Relaxed structures from a DFT study of interstitial H near the interface of Al2SiO5 on GaN(0001)

They can include metastable forms and reference structures, such as a clean host or a free molecule. Learned potentials proposed many of the starting structures, and made any amorphous part.

A periodic cell (Al30Ga75H5N75O76Si15, charge +1), relaxed in r2SCAN:
276
Lattice="11.4785 0 0 -0.4415 11.47 0 0.5053 -0.5656 23.5528" pbc="T T T"
N 3.577 0.924 0.028
N 0.481 1.655 0.036
N 7.207 8.6 0.039
N 2.697 3.972 0.1
N 8.073 5.552 0.082
N 10.264 7.849 0.096
N 0.967 10.121 0.06
N 9.358 10.871 0.074
Ga 8.442 0.733 0.482
Ga 5.373 1.504 0.496
Ga 7.578 3.729 0.545
Ga 10.696 2.999 0.638
Ga 4.513 4.514 0.582
Ga 6.683 6.814 0.629
Ga 3.636 7.527 0.585
Ga 5.817 9.829 0.562
Ga 2.797 10.563 0.617
Ga 2.243 2.201 0.694
Ga 1.431 5.303 0.67
Ga 9.858 6.004 0.651
Ga 0.573 8.319 0.717
Ga 8.9 9.089 0.74
Ga -0.357 11.392 0.73
N 8.462 0.691 2.465
N 5.391 1.449 2.471
N 7.599 3.74 2.51
N 5.831 9.88 2.52
N 2.29 2.194 2.615
N 10.693 2.98 2.582
N 4.513 4.5 2.55
N 1.428 5.296 2.608
N 9.822 6.04 2.59
N 6.717 6.809 2.581
N 3.618 7.563 2.555
N 0.552 8.335 2.627
N 8.933 9.103 2.647
N 2.748 10.617 2.56
N -0.354 11.383 2.638
Ga 6.709 0.19 3.165
Ga 3.642 0.93 3.203
Ga 8.911 2.468 3.171
Ga 5.836 3.229 3.166
Ga 2.756 3.996 3.207
Ga 11.142 4.764 3.23
Ga 8.039 5.523 3.192
Ga 4.948 6.284 3.19
Ga 7.142 8.593 3.213
Ga 4.074 9.344 3.198
Ga 9.339 10.903 3.231
Ga 0.528 1.705 3.259
Ga 1.883 7.062 3.26
Ga 10.26 7.82 3.256
Ga 0.994 10.123 3.257
N 6.722 0.184 5.125
N 8.928 2.465 5.126
N 5.838 3.232 5.121
N 8.048 5.527 5.144
N 4.949 6.292 5.141
N 3.634 0.933 5.156
N 0.54 1.698 5.199
N 2.748 3.99 5.16
N 11.145 4.76 5.169
N 1.872 7.066 5.196
N 10.266 7.833 5.192
N 7.154 8.597 5.16
N 4.072 9.355 5.151
N 0.989 10.127 5.195
N 9.364 10.894 5.172
Ga 11.572 -0.085 5.839
Ga 8.483 0.694 5.796
Ga 5.397 1.457 5.779
Ga 2.314 2.211 5.817
Ga 10.688 2.978 5.795
Ga 7.602 3.737 5.769
Ga 4.516 4.51 5.779
Ga 1.435 5.272 5.804
Ga 9.818 6.038 5.787
Ga 6.712 6.803 5.777
Ga 3.648 7.571 5.809
Ga 0.556 8.346 5.84
Ga 8.923 9.105 5.804
Ga 5.832 9.872 5.797
Ga 2.757 10.624 5.83
N 8.502 0.692 7.745
N 5.39 1.464 7.725
N 10.702 2.979 7.743
N 7.609 3.736 7.721
N 4.511 4.514 7.728
N 1.442 5.279 7.748
N 9.837 6.042 7.726
N 6.713 6.802 7.724
N 3.653 7.569 7.749
N 5.833 9.874 7.748
N 11.571 -0.092 7.801
N 2.311 2.206 7.782
N 0.573 8.363 7.789
N 8.936 9.099 7.754
N 2.754 10.62 7.791
Ga 8.058 5.536 8.314
Ga 6.723 0.2 8.351
Ga 3.65 0.928 8.411
Ga 0.529 1.7 8.399
Ga 8.941 2.477 8.379
Ga 5.831 3.25 8.363
Ga 2.759 4.007 8.391
Ga 11.158 4.763 8.361
Ga 4.954 6.285 8.401
Ga 1.897 7.063 8.394
Ga 10.279 7.829 8.37
Ga 7.162 8.585 8.368
Ga 4.078 9.334 8.433
Ga 9.353 10.872 8.431
Ga 0.996 10.143 8.478
N 8.083 5.551 10.24
N 6.722 0.229 10.276
N 8.956 2.493 10.341
N 5.827 3.267 10.309
N 11.177 4.759 10.312
N 1.909 7.061 10.327
N 10.317 7.818 10.308
N 7.157 8.574 10.307
N 3.652 0.924 10.379
N 0.514 1.696 10.364
N 2.751 4.009 10.359
N 4.952 6.266 10.358
N 4.081 9.308 10.386
N 9.319 10.862 10.409
N 0.991 10.176 10.494
Ga 5.417 1.471 10.94
Ga 2.3 2.21 10.883
Ga 7.607 3.798 10.857
Ga 9.841 6.045 10.855
Ga 6.73 6.785 10.891
Ga 0.593 8.327 10.946
Ga 5.857 9.887 10.903
Ga 11.496 -0.061 11.05
Ga 8.451 0.716 10.969
Ga 10.708 3.01 10.975
Ga 4.513 4.512 11.027
Ga 1.445 5.305 10.951
Ga 8.921 9.024 11.016
Ga 3.656 7.53 11.108
Ga 2.827 10.604 11.111
H 9.051 8.678 12.499
O 6.043 10.329 12.617
O 2.257 2.089 12.75
O 7.583 3.84 12.708
O 9.808 5.683 12.705
O 6.865 6.431 12.681
O 8.367 1.086 12.842
O 5.477 1.818 12.806
O 0.981 8.195 12.762
O 11.103 0.374 12.908
O 11.119 3.165 12.883
O 4.186 4.169 12.895
O 1.204 5.47 12.854
O 3.597 7.099 12.891
O 3.338 10.517 12.879
Al 7.134 2.267 13.416
Al 0.631 1.783 13.503
Al 11.163 4.842 13.474
Al 8.205 5.443 13.503
Al 3.889 2.257 13.591
Al 2.171 6.681 13.77
Al 9.527 0.186 13.891
O 8.167 10.094 14.039
Si 6.48 10.079 14.107
Si 0.581 8.848 14.187
Al 6.379 7.065 14.285
Si 4.312 4.784 14.416
O 1.358 10.242 14.426
Si 2.895 10.838 14.375
O 10.529 8.891 14.521
O 8.152 7.054 14.629
O 3.483 0.938 14.688
O 5.959 8.663 14.662
O 5.59 5.614 14.838
O 8.754 4.5 14.888
Al 8.863 8.645 14.88
O 7.169 2.392 15.093
O 4.133 3.274 15.12
O 2.971 5.515 15.06
O 1.199 7.572 15.087
O 6.511 -0.27 15.166
O 0.792 1.729 15.179
O 11.216 5.255 15.255
O 9.759 0.733 15.483
O 3.574 10.293 15.83
Si 9.782 4.773 16.019
Al 0.131 6.769 16.411
O 8.671 9.233 16.464
Al 5.643 -0.376 16.643
Al 1.061 0.813 16.55
Si 6.7 2.44 16.577
Al 3.663 2.366 16.686
O 5.336 1.512 16.832
O 10.107 3.37 16.841
O 1.761 3.533 16.905
Al 2.807 5.007 16.887
O 0.786 10.563 16.858
Al 9.509 1.414 16.994
O 9.748 6.127 16.956
O 6.606 3.893 17.216
O 2.685 0.99 17.294
O 1.55 6.217 17.357
Al 2.675 10.675 17.366
O 7.8 1.614 17.545
O 11.22 8.127 17.459
O 4.008 6.585 17.558
Al 0.251 3.246 17.66
O 3.998 3.848 17.73
O 6.786 6.817 17.737
O 6.553 10.103 17.792
O 11.321 1.399 17.867
Si 8.177 9.699 17.875
Si 0.431 9.432 17.979
Al 8.498 6.752 18.232
Al 2.594 7.393 18.248
O 2.084 9.084 18.203
O 4.222 10.815 18.198
O 9.367 -0.278 18.295
Si 5.378 6.874 18.479
Al 5.546 4.042 18.583
O 8.502 8.445 18.867
O 11.356 4.168 19.096
Al 10.782 0.171 19.245
O 4.874 8.266 19.218
Al 5.418 10.042 19.203
O 11.318 10.239 19.211
O 8.868 5.317 19.265
Al 7.57 1.707 19.404
O 9.221 2.543 19.456
O 5.398 5.567 19.509
O 6.233 2.808 19.637
Si 9.81 4.1 19.64
H 1.367 6.082 19.559
O 2.063 6.708 19.808
O 6.999 0.076 19.998
O 10.769 0.901 20.902
O 5.221 9.982 21.066
O 1.898 -0.437 21.323
O 7.714 1.988 21.326
O 1.474 2.584 21.311
O 10.202 3.843 21.267
O 9.337 7.215 21.338
O 6.308 7.479 21.321
O 7.937 9.809 21.316
O 4.629 2.76 21.392
O 2.278 4.817 21.381
O 4.03 6.619 21.431
O 2.618 8.498 21.423
Al 9.494 2.151 21.523
Si 6.283 2.961 21.496
O 6.766 4.5 21.485
Al 5.66 5.833 21.486
O 0.383 6.177 21.473
Al 4.6 8.352 21.547
O 11.5 8.762 21.483
Si 6.663 10.766 21.483
Al 0.497 4.272 21.645
Si 2.376 6.505 21.575
Al 0.937 0.968 21.729
Al 7.889 8.103 21.696
Al 3.064 3.293 21.803
Si 10.806 7.354 21.911
Si 1.413 9.52 21.867
H 4.02 0.356 22.561
H 8.542 5.01 22.614
H 9.89 10.223 22.609
N 7.138 -0.352 23.24
N 9.48 1.937 23.416
N 6.324 2.692 23.398
N 2.323 6.53 23.444
N 11.696 4.195 23.537
N 5.461 5.717 23.51
N 4.585 8.732 23.468

A periodic cell (Al30Ga75H5N75O76Si15, charge -1), relaxed in r2SCAN:
276
Lattice="11.4785 0 0 -0.4415 11.47 0 0.5053 -0.5656 23.5528" pbc="T T T"
N 3.506 0.896 0.034
N 0.398 1.645 0.102
N 2.645 3.938 0.095
N 8.011 5.525 0.096
N 10.189 7.818 0.096
N 7.158 8.583 0.081
N 0.862 10.118 0.117
N 9.295 10.852 0.103
Ga 8.373 0.699 0.503
Ga 5.309 1.469 0.489
Ga 3.575 7.519 0.518
Ga 7.509 3.705 0.554
Ga 4.455 4.499 0.578
Ga 1.358 5.269 0.631
Ga 9.818 5.97 0.616
Ga 6.629 6.798 0.639
Ga 5.755 9.804 0.564
Ga 2.724 10.518 0.582
Ga 2.179 2.173 0.702
Ga 10.62 2.988 0.668
Ga 0.498 8.295 0.68
Ga 8.858 9.059 0.747
Ga 11.047 11.373 0.769
N 8.411 0.667 2.494
N 5.34 1.425 2.479
N 7.546 3.717 2.526
N 3.564 7.541 2.536
N 5.787 9.861 2.539
N 2.24 2.172 2.629
N 10.635 2.96 2.617
N 4.462 4.476 2.558
N 1.378 5.27 2.592
N 9.775 6.014 2.584
N 6.674 6.786 2.599
N 0.504 8.306 2.615
N 2.696 10.597 2.561
N 8.89 9.081 2.664
N 11.067 11.365 2.68
Ga 6.657 0.167 3.175
Ga 3.592 0.9 3.199
Ga 8.857 2.445 3.186
Ga 5.782 3.206 3.166
Ga 2.705 3.977 3.2
Ga 11.095 4.748 3.225
Ga 7.998 5.501 3.189
Ga 4.894 6.268 3.171
Ga 1.837 7.039 3.237
Ga 10.218 7.791 3.245
Ga 7.098 8.573 3.214
Ga 4.021 9.319 3.176
Ga 0.947 10.094 3.245
Ga 9.287 10.879 3.249
Ga 0.478 1.686 3.27
N 6.684 0.167 5.141
N 8.889 2.444 5.146
N 5.801 3.212 5.13
N 4.912 6.27 5.135
N 4.034 9.334 5.147
N 3.597 0.914 5.162
N 0.505 1.679 5.216
N 2.712 3.97 5.162
N 11.111 4.742 5.174
N 8.017 5.504 5.151
N 1.835 7.043 5.187
N 10.232 7.81 5.194
N 7.12 8.576 5.17
N 0.951 10.104 5.197
N 9.325 10.873 5.193
Ga 11.538 -0.107 5.843
Ga 8.447 0.673 5.81
Ga 5.358 1.439 5.785
Ga 2.281 2.193 5.821
Ga 10.653 2.961 5.801
Ga 7.565 3.719 5.777
Ga 4.48 4.492 5.777
Ga 1.402 5.253 5.801
Ga 9.786 6.018 5.789
Ga 6.675 6.778 5.769
Ga 3.613 7.548 5.796
Ga 0.524 8.323 5.834
Ga 8.89 9.081 5.807
Ga 5.793 9.85 5.791
Ga 2.721 10.602 5.823
N 5.365 1.451 7.734
N 7.586 3.719 7.732
N 4.49 4.497 7.732
N 1.421 5.258 7.748
N 9.817 6.025 7.733
N 6.69 6.776 7.718
N 3.633 7.545 7.742
N 5.807 9.856 7.745
N 11.546 -0.11 7.81
N 8.481 0.673 7.761
N 2.289 2.19 7.79
N 10.678 2.963 7.75
N 0.554 8.344 7.788
N 8.916 9.079 7.76
N 2.728 10.604 7.789
Ga 8.038 5.521 8.323
Ga 6.698 0.184 8.351
Ga 3.626 0.909 8.419
Ga 0.507 1.684 8.407
Ga 8.921 2.461 8.392
Ga 5.809 3.237 8.377
Ga 2.741 3.991 8.401
Ga 11.14 4.744 8.369
Ga 4.936 6.266 8.409
Ga 1.878 7.041 8.391
Ga 10.262 7.811 8.376
Ga 7.137 8.559 8.355
Ga 4.05 9.312 8.421
Ga 9.333 10.85 8.446
Ga 0.974 10.126 8.482
N 8.082 5.54 10.248
N 6.705 0.216 10.274
N 5.821 3.258 10.325
N 11.174 4.742 10.316
N 1.905 7.039 10.318
N 10.314 7.808 10.315
N 7.138 8.547 10.283
N 3.639 0.907 10.387
N 0.503 1.683 10.369
N 8.95 2.479 10.351
N 2.748 3.996 10.368
N 4.95 6.247 10.367
N 4.06 9.285 10.367
N 9.308 10.837 10.434
N 0.978 10.164 10.496
Ga 2.289 2.198 10.896
Ga 7.606 3.791 10.876
Ga 9.843 6.032 10.865
Ga 6.726 6.768 10.919
Ga 0.596 8.309 10.949
Ga 5.838 9.86 10.865
Ga 8.435 0.698 10.975
Ga 5.404 1.458 10.951
Ga 10.703 2.998 11.002
Ga 1.441 5.29 10.969
Ga 8.894 8.995 11.018
Ga 11.49 -0.069 11.074
Ga 4.505 4.502 11.061
Ga 3.647 7.513 11.115
Ga 2.818 10.581 11.119
H 8.922 8.539 12.476
O 6.052 10.25 12.575
O 7.615 3.841 12.726
O 9.852 5.685 12.706
O 6.901 6.421 12.705
O 1.075 8.18 12.732
O 8.365 1.09 12.832
O 5.48 1.826 12.806
O 2.257 2.114 12.755
O 11.122 0.398 12.923
O 11.133 3.164 12.894
O 4.192 4.17 12.934
O 1.236 5.45 12.864
O 3.629 7.065 12.889
O 3.361 10.448 12.866
Al 7.137 2.263 13.419
Al 0.652 1.797 13.55
Al 11.19 4.836 13.517
Al 8.266 5.431 13.537
Al 3.89 2.262 13.619
Al 2.214 6.652 13.796
Al 9.54 0.218 13.9
O 8.196 10.123 13.963
Si 6.512 10.083 14.067
Si 0.624 8.826 14.15
Al 6.437 7.05 14.329
O 10.551 8.906 14.313
O 1.386 10.217 14.418
Si 2.924 10.807 14.364
Si 4.334 4.779 14.469
O 3.479 0.904 14.625
O 8.218 7.034 14.63
O 6.052 8.667 14.681
Al 8.921 8.65 14.781
O 8.943 4.49 14.88
O 5.636 5.593 14.852
O 6.494 -0.213 15.038
O 7.197 2.454 15.079
O 3.027 5.55 15.123
O 1.221 7.56 15.062
O 0.859 1.796 15.223
O 4.138 3.265 15.153
O 11.369 5.232 15.282
O 9.775 0.841 15.458
O 3.626 10.298 15.806
Si 9.944 4.772 16.049
O 8.789 9.351 16.314
Al 0.287 6.8 16.506
Al 5.725 -0.33 16.587
Al 1.186 0.909 16.61
Si 6.771 2.462 16.576
O 5.397 1.558 16.822
Al 3.736 2.48 16.805
O 10.232 3.412 16.936
O 0.865 10.661 16.869
Al 9.589 1.395 17.038
Al 2.913 5.176 17.048
O 9.91 6.132 16.97
O 1.869 3.611 17.083
O 6.724 3.903 17.228
O 2.814 1.043 17.326
O 11.24 8.249 17.315
Al 2.765 10.671 17.377
O 7.861 1.631 17.526
O 1.666 6.339 17.506
O 6.97 6.574 17.498
O 6.713 10.362 17.6
O 4.108 6.702 17.697
Si 8.269 9.77 17.726
Al 0.347 3.291 17.821
O 4.136 3.971 17.765
O 11.429 1.44 17.933
Si 0.495 9.478 17.947
O 9.495 -0.224 18.196
Al 8.603 6.753 18.157
O 2.109 9.136 18.195
O 4.343 10.795 18.15
Si 5.644 6.929 18.349
Al 5.697 4.15 18.594
Al 2.726 7.493 18.7
O 8.588 8.486 18.675
O 5.838 8.389 18.902
Al 5.635 10.091 19.103
O 8.921 5.325 19.249
O 11.334 10.221 19.202
Al 10.841 0.17 19.262
O 11.375 4.058 19.33
Al 7.555 1.715 19.377
O 9.175 2.533 19.461
O 5.602 5.683 19.496
O 6.211 2.815 19.629
Si 9.768 4.073 19.704
H 3.866 8.227 19.713
O 7.129 0.048 19.95
O 1.877 6.905 20.092
O 10.657 0.88 20.928
O 5.263 10.009 20.993
O 7.625 1.956 21.344
O 1.391 2.519 21.324
O 10.038 3.784 21.345
O 2.225 4.704 21.345
O 9.251 7.257 21.333
O 1.679 -0.408 21.368
O 4.567 2.634 21.387
O 6.223 7.527 21.397
Al 4.456 8.418 21.433
O 7.96 9.81 21.362
Si 6.204 2.924 21.499
Al 0.396 4.207 21.535
O 6.65 4.47 21.512
Al 5.629 5.878 21.462
O 11.594 5.978 21.514
Si 2.345 6.34 21.512
O 3.979 6.583 21.498
O 11.529 8.654 21.506
Si 6.667 10.75 21.47
Al 9.391 2.106 21.557
O 2.748 8.927 21.566
Al 7.814 8.112 21.738
Al 0.785 0.969 21.805
Al 3 3.195 21.798
Si 10.742 7.279 21.884
Si 1.355 9.554 21.899
H 3.955 0.329 22.566
H 8.481 4.975 22.628
H 9.826 10.2 22.638
N 7.091 -0.372 23.246
N 6.255 2.664 23.416
N 2.237 6.498 23.391
N 9.403 1.899 23.453
N 11.635 4.135 23.524
N 5.417 5.696 23.54
N 4.547 8.725 23.485

A periodic cell (Al30Ga75H5N75O76Si15, charge -1), relaxed in r2SCAN:
276
Lattice="11.4785 0 0 -0.4415 11.47 0 0.5053 -0.5656 23.5528" pbc="T T T"
N 11.155 4.739 0.045
N 3.557 0.913 0.058
N 0.442 1.66 0.093
N 8.06 5.56 0.109
N 10.274 7.838 0.069
N 7.204 8.627 0.096
N 0.973 10.113 0.052
N 9.358 10.866 0.096
N 2.667 3.946 0.158
N 1.851 7.057 0.276
Ga 8.429 0.712 0.514
Ga 5.349 1.508 0.51
Ga 7.549 3.738 0.559
Ga 4.476 4.534 0.595
Ga 3.608 7.516 0.645
Ga 5.804 9.839 0.599
Ga 2.778 10.534 0.622
Ga 2.216 2.181 0.729
Ga 10.659 3 0.682
Ga 1.409 5.313 0.724
Ga 9.861 6.025 0.654
Ga 6.676 6.833 0.652
Ga 0.582 8.303 0.714
Ga 8.934 9.066 0.734
Ga -0.344 11.361 0.727
N 8.45 0.683 2.5
N 5.376 1.45 2.496
N 7.58 3.739 2.533
N 10.664 2.971 2.629
N 4.497 4.503 2.577
N 9.81 6.042 2.616
N 6.714 6.807 2.61
N 3.653 7.569 2.648
N 5.824 9.89 2.562
N 2.738 10.61 2.589
N 2.276 2.177 2.654
N 1.402 5.246 2.696
N 0.512 8.359 2.68
N 8.925 9.098 2.66
N -0.365 11.38 2.653
Ga 6.697 0.192 3.186
Ga 3.628 0.915 3.217
Ga 8.888 2.462 3.19
Ga 5.815 3.232 3.177
Ga 2.74 3.983 3.235
Ga 8.035 5.524 3.202
Ga 4.947 6.282 3.224
Ga 1.866 7.061 3.205
Ga 7.137 8.596 3.219
Ga 4.068 9.345 3.228
Ga 9.335 10.893 3.236
Ga 0.507 1.696 3.272
Ga 11.119 4.757 3.259
Ga 10.25 7.821 3.276
Ga 0.979 10.118 3.275
N 5.826 3.226 5.142
N 6.71 0.183 5.153
N 3.623 0.928 5.181
N 0.525 1.693 5.223
N 8.909 2.46 5.153
N 2.743 3.978 5.197
N 11.121 4.753 5.207
N 8.035 5.521 5.165
N 4.946 6.28 5.18
N 1.858 7.063 5.194
N 10.246 7.827 5.225
N 7.144 8.594 5.179
N 4.062 9.361 5.19
N 0.978 10.131 5.226
N 9.352 10.89 5.189
Ga 8.472 0.688 5.808
Ga 5.383 1.454 5.792
Ga 2.301 2.203 5.83
Ga 10.673 2.973 5.809
Ga 7.587 3.735 5.781
Ga 4.506 4.503 5.798
Ga 1.423 5.274 5.794
Ga 9.802 6.034 5.803
Ga 6.703 6.8 5.79
Ga 3.629 7.564 5.8
Ga 0.549 8.338 5.834
Ga 8.91 9.102 5.816
Ga 5.821 9.868 5.81
Ga 2.745 10.622 5.847
Ga 11.559 -0.09 5.852
N 5.377 1.46 7.743
N 7.596 3.732 7.738
N 9.822 6.037 7.747
N 6.703 6.799 7.741
N 11.555 -0.097 7.819
N 8.491 0.686 7.762
N 2.297 2.198 7.802
N 10.688 2.972 7.761
N 4.501 4.508 7.75
N 1.429 5.273 7.753
N 3.642 7.562 7.755
N 0.562 8.358 7.797
N 8.922 9.098 7.772
N 5.824 9.869 7.765
N 2.742 10.617 7.811
Ga 8.044 5.533 8.326
Ga 6.712 0.196 8.358
Ga 3.637 0.922 8.423
Ga 0.515 1.694 8.409
Ga 8.928 2.471 8.388
Ga 5.819 3.245 8.373
Ga 2.745 4.004 8.394
Ga 11.148 4.758 8.363
Ga 4.941 6.283 8.408
Ga 1.886 7.056 8.389
Ga 10.268 7.826 8.372
Ga 7.15 8.58 8.379
Ga 4.065 9.325 8.433
Ga 9.341 10.866 8.446
Ga 0.983 10.137 8.482
N 6.711 0.225 10.282
N 8.944 2.487 10.35
N 5.816 3.263 10.318
N 11.166 4.754 10.317
N 8.07 5.549 10.253
N 1.899 7.053 10.323
N 10.303 7.815 10.311
N 7.142 8.567 10.317
N 3.639 0.918 10.393
N 0.5 1.691 10.374
N 2.74 4.005 10.363
N 4.941 6.262 10.367
N 4.069 9.299 10.386
N 9.308 10.853 10.43
N 0.978 10.174 10.499
Ga 5.405 1.465 10.942
Ga 2.287 2.208 10.885
Ga 7.597 3.795 10.86
Ga 9.831 6.041 10.856
Ga 6.716 6.78 10.908
Ga 0.582 8.321 10.934
Ga 5.841 9.88 10.902
Ga 8.439 0.709 10.979
Ga 10.695 3.005 10.982
Ga 4.502 4.509 11.033
Ga 1.434 5.301 10.953
Ga 8.906 9.013 11.026
Ga 11.486 -0.065 11.066
Ga 3.64 7.525 11.113
Ga 2.816 10.592 11.116
H 9.009 8.627 12.499
O 6.036 10.331 12.61
O 2.24 2.104 12.747
O 7.575 3.839 12.708
O 9.8 5.679 12.703
O 6.853 6.425 12.698
O 0.975 8.185 12.734
O 8.361 1.091 12.844
O 5.467 1.813 12.802
O 11.099 0.38 12.922
O 11.101 3.16 12.884
O 4.185 4.168 12.894
O 1.198 5.454 12.854
O 3.583 7.089 12.893
O 3.343 10.461 12.873
Al 7.122 2.266 13.409
Al 0.625 1.791 13.517
Al 11.151 4.836 13.477
Al 8.201 5.44 13.509
Al 3.875 2.24 13.589
Al 2.171 6.649 13.782
Al 9.519 0.2 13.909
O 8.163 10.105 14.014
Si 6.477 10.085 14.1
Si 0.575 8.829 14.161
Al 6.385 7.056 14.317
Si 4.31 4.766 14.424
O 1.364 10.208 14.414
Si 2.899 10.805 14.367
O 10.518 8.9 14.455
O 3.462 0.905 14.641
O 8.162 7.057 14.625
O 5.967 8.664 14.652
O 5.587 5.599 14.846
O 8.748 4.499 14.89
Al 8.865 8.654 14.856
O 6.501 -0.258 15.143
O 7.15 2.406 15.076
O 4.117 3.25 15.103
O 2.974 5.502 15.065
O 1.173 7.546 15.053
O 0.804 1.774 15.188
O 11.204 5.242 15.243
O 9.749 0.768 15.49
O 3.588 10.291 15.819
Si 9.78 4.755 16.026
Al 0.102 6.758 16.4
O 8.686 9.29 16.418
Al 1.08 0.873 16.573
Si 6.716 2.444 16.57
Al 5.67 -0.359 16.651
Al 3.682 2.404 16.719
O 5.34 1.536 16.817
O 10.124 3.363 16.832
O 0.76 10.626 16.826
Al 2.821 5.035 16.928
Al 9.513 1.387 17.041
O 1.797 3.525 16.994
O 9.75 6.12 16.951
O 6.696 3.896 17.217
O 2.717 1.009 17.286
O 1.519 6.201 17.3
O 11.209 8.17 17.363
Al 2.694 10.69 17.355
O 7.78 1.581 17.523
O 3.968 6.644 17.59
O 6.8 6.847 17.571
Al 0.247 3.26 17.708
O 4.096 3.908 17.653
O 6.568 10.172 17.744
Si 8.176 9.728 17.831
O 11.334 1.41 17.892
Si 0.416 9.465 17.921
O 2.066 9.121 18.1
Al 8.476 6.752 18.22
Al 2.463 7.403 18.232
O 4.241 10.84 18.193
O 9.388 -0.259 18.26
Si 5.425 6.947 18.396
Al 5.622 4.117 18.563
O 8.469 8.464 18.809
O 11.298 4.11 19.141
O 5.047 8.331 19.15
Al 5.456 10.08 19.211
O 11.289 10.216 19.179
Al 10.778 0.159 19.271
O 8.833 5.323 19.27
Al 7.53 1.737 19.389
O 9.149 2.551 19.406
O 5.577 5.662 19.442
H 3.317 4.98 19.541
O 6.182 2.83 19.634
Si 9.761 4.094 19.681
O 1.975 7.019 19.821
O 7.033 0.094 19.967
Si 2.817 5.915 20.559
O 10.673 0.891 20.92
O 5.314 10.009 21.081
O 1.7 -0.397 21.34
O 7.641 1.982 21.338
O 10.084 3.745 21.304
O 11.41 5.934 21.313
O 9.312 7.425 21.338
O 2.917 9.06 21.32
O 1.388 2.586 21.353
O 4.566 2.795 21.409
O 4.053 6.609 21.359
O 6.3 7.558 21.396
O 0.218 8.611 21.444
O 8 9.911 21.359
Si 6.221 2.978 21.51
O 6.732 4.506 21.49
O 2.169 4.812 21.547
Al 5.718 5.906 21.532
Si 6.693 10.824 21.493
Al 9.414 2.106 21.567
Al 4.542 8.431 21.601
Al 0.371 4.296 21.696
Al 0.825 0.993 21.787
Si 10.818 7.297 21.839
Al 7.871 8.208 21.758
Si 1.499 9.544 21.82
Al 2.978 3.253 21.876
H 3.99 0.33 22.592
H 8.546 5.015 22.64
H 9.876 10.22 22.63
N 7.131 -0.332 23.273
N 6.286 2.705 23.416
N 9.437 1.919 23.458
N 5.463 5.735 23.534
N 4.594 8.721 23.532
